## orthorhombic Al6ZrHf (Cmcm, #63)
r²SCAN results
avg. distance from Hf to its 12 NNs: 2.889 angstrom